When RhCl(CO)2 adsorbed on Rh(211) is calculated with rev-vdW-DF2 (remark: some starts fell apart, so it may be short-lived), the shortest bond from adsorbate Rh to surface Rh is 2.71 Å, the shortest bond from adsorbate C to surface Rh is 1.94 Å, the shortest bond from adsorbate Cl to surface Rh is 2.51 Å, the longest Rh-C bond length within the adsorbate is 2.04 Å, the C-O bond length within the adsorbate is 1.18 Å and the Rh-Cl bond length within the adsorbate is 2.50 Å.